First-principles data

formula	system	functional	remark	result
O interstitial at the asymmetric 86° (8 -9 1 5)/(4 -3 -1 -15) grain boundary in hcp Ru	site ranked 58 of 143 by stability with a machine-learned interatomic potential (1 = most stable), 0.97 solute atoms/nm²	r2SCAN + Landauer transport	this method missed its lab check on pure metals' clean boundaries	impurity-induced excess boundary resistance (resistance × area) 0.054 fΩ m²; specific resistance 0.868 fΩ m²; mean probability of electron backscattering into the (8 -9 1 5) grain for incidence from that grain 55.9 %; mean probability of electron backscattering into the (4 -3 -1 -15) grain for incidence from that grain 61.6 %; Landauer conductance per unit area 0.6766 ×10¹⁵ S/m²
CsCl-type RuAl Σ3 (112)[1-10] symmetric tilt boundary with interstitial O	1.15 at/nm² of solute	PBEsol + Landauer transport	the same calculation in r2SCAN missed its lab check on pure metals' clean boundaries	impurity-induced excess boundary resistance (resistance × area) 0.1 fΩ m²; specific resistance 0.722 fΩ m²; mean electron reflectivity 49.6 %; Landauer conductance per unit area 0.6873 ×10¹⁵ S/m²
Σ3 (112)[1-10] symmetric tilt grain boundary of CsCl-structured NiAl with substitutional Co on Al sites	2.49 at/nm² of solute	PBEsol + Landauer transport	the same calculation in r2SCAN missed its lab check on pure metals' clean boundaries; the functionals differ widely on the added resistance; what a magnetic solute adds depends strongly on the functional; may not be converged	impurity-induced excess boundary resistance (resistance × area) 0.197 fΩ m²; specific resistance 0.478 fΩ m²; mean electron reflectivity 33.4 %; Landauer conductance per unit area 0.6992 ×10¹⁵ S/m²
O solute at the Σ9 (114)[1-10] STGB in fcc Cu	interstitially segregated, 0.92 solute atoms per square nanometre	PBEsol + Landauer transport	the same calculation in r2SCAN missed its lab check on pure metals' clean boundaries; a lower structure may exist; may not be converged	impurity-induced excess boundary resistance (resistance × area) 0.101 fΩ m²; specific resistance 0.219 fΩ m²; mean electron reflectivity 19.9 %; Landauer conductance per unit area 0.9092 ×10¹⁵ S/m²
Sc at the Σ11 (113)[1-10] symmetric tilt grain boundary in fcc Rh	occupying Rh lattice sites, 8.35 solutes per nm²	PBEsol + Landauer transport	the same calculation in r2SCAN missed its lab check on pure metals' clean boundaries; may not be converged	impurity-induced excess boundary resistance (resistance × area) 0.701 fΩ m²; specific resistance 0.902 fΩ m²; mean electron reflectivity 67.9 %; Landauer conductance per unit area 0.7525 ×10¹⁵ S/m²
C at the Σ9 (221)[1-10] symmetric tilt grain boundary in bcc Mo	interstitial, 1.12 solute atoms per nm²	PBEsol + Landauer transport	the same calculation in r2SCAN missed its lab check on pure metals' clean boundaries; may not be converged	impurity-induced excess boundary resistance (resistance × area) -0.011 fΩ m²; specific resistance 0.835 fΩ m²; mean electron reflectivity 50.8 %; Landauer conductance per unit area 0.6088 ×10¹⁵ S/m²